## ScCl3 + CH3C(O)OH → Sc(CH3C(O)O)Cl2 + HCl (protonolysis, gas phase)
r²SCAN-D4//ωB97X-D3(BJ) results
remark: the same calculation in ωB97M-V missed its lab check on activation energies; the saddle lies below the separated products
298 K activation enthalpy for the singlet channel measured from the separated-reactant asymptote: -92.0 kJ mol⁻¹

## reaction CH3NC(CH2)NCH2* → CH3NC(CH2)N* + CH2* on Al/Cu-terminated θ-CuAl2(101)
optB88-vdW//rev-vdW-DF2 results
remark: not checked against measurements
reaction energy with each species adsorbed separately: -0.32 eV

## the gas-phase ligand exchange SiH2ICH2CH3 + Zn(C2H5)2 → SiH2(CH2CH3)2 + Zn(C2H5)I
transition-state theory with Eckart tunneling on PW6B95-D3(BJ)//ωB97X-D3(BJ) results
remark: not checked against measurements
log10 of the bimolecular rate constant in cm³/(molecule·s) at 100 °C (high-pressure limit): -26.4
log10 of the bimolecular rate constant in cm³/(molecule·s) at 200 °C (high-pressure limit): -24.2
log10 of the bimolecular rate constant in cm³/(molecule·s) at 300 °C (high-pressure limit): -22.8
log10 of the bimolecular rate constant in cm³/(molecule·s) at 400 °C (high-pressure limit): -21.8

## an extra O atom in amorphous Ti42Si8N50, in one cell, at the highest saddle of the easiest endless path, with nearby atoms Ti 2.01, Si 2.02, Ti 2.03 Å away, without zero-point energy
RPBE on rescaled r²SCAN geometries results
remark: not checked against measurements; a most stable site has a host atom moved to another place, and a lower one may have been missed; for H in metallic glasses such barriers are mostly above the measured ones; a learned potential made the glass
activation barrier for diffusion: 2.39 eV

## amorphous In-Ga-Zn oxide (In:Ga:Zn = 1:4:1), In atom (bonded to 5 O at 2.03 to 2.18 Å), defect-free, quenched sample 6
HSE06 on r²SCAN geometries results
remark: such values missed their lab check, which had only other elements; a learned potential made the glass
QCC C_Q for In-115: 139 MHz

## Fe₁ on the siloxane-bridged α-quartz SiO2(0001) surface
transition-state theory on rev-vdW-DF2 results
remark: the same calculation in r2SCAN+rVV10 missed its lab check on barriers; the prefactor is assumed, and may be tenfold off; only a scale, as the barrier is under 3 kT
k_hop,2 per path, second-easiest direction (T = 25 °C): 3.5e+11 s⁻¹
k_hop,2 per path, second-easiest direction (T = 100 °C): 7.8e+11 s⁻¹
k_hop,2 per path, second-easiest direction (T = 250 °C): 2.1e+12 s⁻¹
k_hop,2 per path, second-easiest direction (T = 400 °C): 3.9e+12 s⁻¹

## bare rutile TiO2(110), reaction N2H4 → NHNH2* + H* (dissociative adsorption), 1.15 nm² cell
ωB97M-V//r²SCAN+rVV10 results
remark: r2SCAN+rVV10 missed its lab check on barriers; sensitive to the slab's thickness
barrier height referenced to the adsorbed state: 0.72 eV
apparent barrier referenced to separated reactants: -1.24 eV
reverse barrier height Eb,rev: 0.27 eV

## wurtzite AlN in P63mc, Sb on N's site, charge +3, spin 3/2, about C3v symmetry, nucleus: Sb with 4 Al at 2.54 to 2.55 Å, part of the defect and with the most spin
PBEsol on HSE06 geometries results
remark: the ground state is unsure; the isotropic part lacks core polarization; in a test radical the isotropic part was over 25% off the all-electron value
isotropic HFCC a_iso of antimony-121: 150 MHz
anisotropic ¹²¹Sb hyperfine constant b (A∥ = a + 2b): -8.54 MHz

## gaseous MgF, name: magnesium monofluoride
binary-encounter-Bethe (BEB) theory on G0W0 levels//ωB97X-D3(BJ) results
remark: this method missed its lab check
peak electron-impact total ionization cross section (TICS): 4.22 Å²

## N on O's site near the interface of amorphous HfO2 on amorphous InGa3Zn2O8, 1.5 Å into the amorphous InGa3Zn2O8 from interface 1, at a site bonded to 2 Ga + 1 Hf
HSE06 hybrid DFT results
remark: one site in one model; shallow levels aren't counted; a nearby site is lower; a lower state of another sort isn't counted; includes a wider rearrangement of the stack; a more oxidized form may be more stable; its depth differs with its charge
thermodynamically stable charge state with EF at the valence band maximum of amorphous InGa3Zn2O8: 5 e
equilibrium charge state at EF = EC in a-InGa3Zn2O8: -1 e

## step H2O* + F* → HF* + OH* on Mo(321) with a preadsorbed F coverage of 10.8 nm⁻², supercell area of 1.11 nm²
harmonic transition-state theory on rev-vdW-DF2 results
remark: this method missed its lab check on clean surfaces' barriers
common logarithm of the rate constant of the forward reaction in s⁻¹ per site, at 200 °C and unit coverages: 9.6
common logarithm of the rate constant of the forward reaction in s⁻¹ per site, at 300 °C and unit coverages: 9.9
common logarithm of the rate constant of the forward reaction in s⁻¹ per site, at 400 °C and unit coverages: 10.1
log10 of the reverse rate constant in s⁻¹ at 300 °C, per site at unit coverages: 8.6

## pyridine adsorbed on InP(100)-(2×2), ending in P dimers with one H each, molecularly adsorbed at 0.72 per nm²
RPBE-D3//r²SCAN+rVV10 results
remark: not checked against measurements
adsorption energy (negative if bound): -0.56 eV

## diffusion of the O vacancy along the (-101) twin boundary in monoclinic HfO2, charge 0
DFT (PBEsol) results
remark: the same calculation in r2SCAN missed its lab check; not relaxed in its magnetic state
defect segregation energy with respect to bulk HfO2 (negative = bound): -0.16 eV

## cubic Y2O3 in Ia-3, no. 206, Fe-for-Y substitution, at the Y site with 6 O neighbors (average distance 2.28 Å), spin moment 3 μB in the +2 charge state and 4 μB in the +1 charge state
HISS results
remark: the host also self-traps holes; such barriers missed their lab check, and real ones can be far lower
classical thermal barrier for hole capture from the 1D configuration-coordinate model, starting charge state +1: 0.02 eV
Eb (Marcus), hole capture, q = +1: 0.04 eV

## β-Si3N4, Se-for-N substitution, N 2c site on the threefold axis, -1 charge state
HSE06 hybrid DFT results
remark: its small supercell probably lowers the symmetry
distance between Se and its nearest Si neighbour: 2.14 Å
spring constant for stretching between selenium and the closest silicon atom: 16.5 eV/Å²
distance between Se and its 2nd closest neighboring Si atom: 2.16 Å
k_stretch(Se–Si) for the 2nd closest Si atom to Se: 15.5 eV/Å²
Se–Si distance (3rd nearest Si atom): 3.06 Å
Se–Si bond-stretching force constant k (3rd closest Si atom): 1.5 eV/Å²

## Si vacancy near the nitrided SiO2/4H-SiC interfaces on both polar faces, Si-face 4H-SiC(0001)/nitrided SiO2 interface 1, 3.2 Å on the 4H-SiC side
TASK results
remark: one site in one model; a metastable level in HSE06; the defect moves or rebonds away from this site; a broken-symmetry spin state; the same calculation in HSE06 missed its lab check
Fermi level above the 4H-SiC VBM at which charge states 0 and -1 have equal formation energy: 1.09 eV

## GaN (wurtzite), Be content 16.7% and Ge content 16.7% of cation sites, fully relaxed, single Ga32Be8Ge8N48 SQS
DFT-LDA results
remark: not checked against measurements
thickness coupling coefficient kt²: 1.2 %

## hexagonal La2O3, In-for-La substitution
r²SCAN with HSE06 band edges results
remark: r2SCAN misplaces the host's 4f levels; the host's gap may be too narrow
(0/2-) level relative to the valence band maximum: 3.56 eV
(0/2-) level's depth below the conduction band minimum: 1.72 eV

## cubic diamond (C), S-N pair (S(C)–N(C)), charge 0, spin 1/2, about Cs symmetry, nucleus: C with 4 C at 1.54 to 1.56 Å, 2.47 Å from the atom with the most spin, mean of 2 alike
r²SCAN on HSE06 geometries results
remark: this charge is never the stable one
Voronoi spin population of the atom: 0.022 electrons

## AlSb (F-43m) with Sn replacing 3.12% of the Al atoms (5.4×10²⁰ cm⁻³), neutral dopants in a periodic supercell, lattice constants fixed at the undoped r2SCAN+rVV10 values, without SOC
r2SCAN meta-GGA results
remark: not checked against measurements; its carriers are neither clearly free nor bound
calculated average in-gap impurity band energy relative to the VBM: 1.42 eV
calculated in-gap impurity band minimum (energy above the VBM): 1.05 eV
calculated energy above the VBM of the top of the impurity band in the bandgap: 1.54 eV
fractional occupancy f of the in-gap impurity band: 50 %
Sn-projected weight of the in-gap impurity band: 20 %
percentage of the dopant-induced band in the gap residing on the atoms next to tin: 46 %

## TiSi2 in Cmcm, Co on Ti's site
optB86b-vdW on r²SCAN geometries results
remark: not checked against measurements
defect formation energy of dissolved Co, chemical potentials fixed by bulk Co and bulk Ti: 2.33 eV

## monoclinic HfO2, space group P21/c, with Ba on 6.25% and W on 6.25% of cation sites, fully relaxed, single Hf28Ba2W2O64 SQS
DFT-LDA results
remark: not checked against measurements
average ion-clamped dielectric constant ε∞: 5.19

## interfacial Al in the Mo(110)/N-TaN(0001) coincidence interface (N-terminated TaN, WC structure type), area per solute 1.05 nm², supercell with 15:14 surface cells, rotation angle 0.4°, in-plane strains in TaN of 1.4% and -0.7%
r2SCAN meta-GGA results
remark: this method missed its lab check; an idealized interface, with no sites tried inside the TaN; the fracture surfaces are metastable
free-surface minus interface segregation energy per solute atom (Rice-Wang, negative = embrittling), with the solute on the TaN fracture surface: -1.36 eV
change in work of separation per unit area, solute on the TaN fracture surface: -0.21 J/m²

## amorphous Ga-Zn-O with Ga:Zn = 1:5, Zn atom (with a share of the trapped electrons; neighbours O at 1.96 and 2.00 Å; H at 2.09 Å; nearest metal Zn at 2.46 Å; 1.55 Å from the defect) at an O vacancy holding one H (charge -1; as H on metal; the missing O was bonded to 4 Zn; nearest metals Zn at 1.6 Å, Zn at 1.8 Å, Zn at 2.1 Å, Zn at 2.3 Å and Zn at 3.1 Å)
r2SCAN meta-GGA results
remark: a learned potential made the glass; it may ionize in a larger cell; metals trap two of the electrons, and in HSE06 such forms are almost never as stable as charge +1
increase in s-electron count within the atomic sphere relative to the same atom without the defect: 0.08